First-principles data

When Y6MnSn2 in #189 is calculated with DFT-r2SCAN, the mean Bader charge (Y) is 1.28 e, the mean Bader charge (Mn) is -2.89 e and the mean Bader charge (Sn) is -2.39 e. When SrCu2In in #166 is calculated with DFT-r2SCAN, the mean Bader charge (Sr) is 1.38 e, the mean Bader charge (Cu) is -0.53 e and the mean Bader charge (In) is -0.32 e.